According to PBEsol, monoclinic ScNbO4 (scandium niobate) [C2/m] (+2.4% (001) biaxial strain) has a lowest zone-center optical phonon frequency (negative if imaginary) of -52.95 cm-1.

At the PBEsol level, orthorhombic HfTaSi [Ima2] (at the lattice parameters of HfZrSi) shows a lowest zone-center optical phonon frequency (negative if imaginary) of 90.84 cm-1.

At the r2SCAN level, rhombohedral Ga3AlPAs3 [R3m] (-2.4% (11-20) biaxial strain) shows a lowest zone-center optical phonon frequency (negative if imaginary) of 52.14 cm-1.

According to PBEsol, trigonal InGa5As6 [P31m] has a lowest zone-center optical phonon frequency (negative if imaginary) of 50.27 cm-1.

At the HSE06 level, V2O [P-3m1] shows a lowest zone-center optical phonon frequency (negative if imaginary) of 51.02 cm-1.

At the PBEsol+U level, TiNH [F-43m] shows a lowest zone-center optical phonon frequency (negative if imaginary) of 261.2 cm-1.

At the r2SCAN level, InGa3P3As [R3m] shows a lowest zone-center optical phonon frequency (negative if imaginary) of 51.82 cm-1.

According to PBEsol, rhombohedral Li4AgCl5 [R3m] has a lowest zone-center optical phonon frequency (negative if imaginary) of 20.92 cm-1, a direction-averaged optical dielectric constant of 2.807, a long-wavelength index of refraction (isotropic average) of 1.675 and a ne − no of -0.008.